Simulation summary

| crystal | space group | method | modulus of rigidity (G) [GPa] | elastic modulus [GPa] |
|---|---|---|---|---|
| ZnInAlTe4 | I-4, #82 | r2SCAN | 19 | 46 |
| orthorhombic yttrium cobaltite | - | r2SCAN | 108 | 279 |
| Tl2ThTe3 | C2/m, #12 | r²SCAN+rVV10 | 15 | 40 |
| zinc aluminum selenide | I-4, #82 | r²SCAN+rVV10 | 28 | 71 |
| TiVO3 | R-3, #148 | r²SCAN+U | 89 | 231 |
| MgHgSi2As4 | I-4 | r2SCAN | 34 | 86 |
| W2MoMn3B4 | Amm2, #38 | r2SCAN | 191 | 463 |
| Sr3ZnTa2O9 | P-3m1 | r2SCAN | 71 | 187 |
| manganese metasilicate | C2/c, #15 | r²SCAN+U | 46 | 119 |
| LaScTeO6 | P312, #149 | r2SCAN | 56 | 147 |
| Ni7Si | Fm-3m, #225 | r2SCAN | 104 | 271 |
| praseodymium titanate | Fd-3m, #227 | r2SCAN | 100 | 257 |
| ZnSiBi2 | I-42d, #122 | r²SCAN+rVV10 | 25 | 64 |
| Na2AuSn3 | P63/mmc, #194 | r2SCAN | 20 | 52 |
| Cu4GeO4 | P42/n | r2SCAN | 22 | 60 |
| Pt8Au | Immm | r²SCAN+rVV10 | 61 | 169 |
| ZrTaN | P4/nmm, #129 | PBEsol | 98 | 258 |
| Hf2NiN | Cmcm, #63 | r2SCAN | 80 | 213 |
| SrZr4Te8 | C2/m | PBEsol | 15 | 39 |
| NaGaSi2O6 | C2/c, #15 | r2SCAN | 75 | 188 |
| MgZr3N | Pm-3m, #221 | r2SCAN | 70 | 179 |
| MgAgAs-type ScAuSn | - | r²SCAN+rVV10 | 53 | 135 |
| ZrNb2C3 | P-3m1, #164 | r2SCAN | 204 | 493 |
| BiRhSe | P213 | r²SCAN+rVV10 | 64 | 163 |
| Mn3SnC | Pm-3m, #221 | r2SCAN | 62 | 153 |
| Sc3GeS2 | Immm, #71 | PBEsol | 63 | 156 |
| Ti8Tl4CN3 | P-3m1, #164 | r2SCAN | 91 | 224 |
| NbV2C | Cmcm, #63 | r2SCAN | 154 | 384 |
| Bi4Nb2O11 | P-1, #2 | r2SCAN | 42 | 106 |
| La5SbTe3I | I4mm, #107 | r²SCAN+rVV10 | 22 | 58 |
| Ga2TiO5 | Cmcm, #63 | r²SCAN+rVV10 | 74 | 198 |
| Li4Mn2Ti3V3O16 | P1 | r²SCAN+U | 54 | 140 |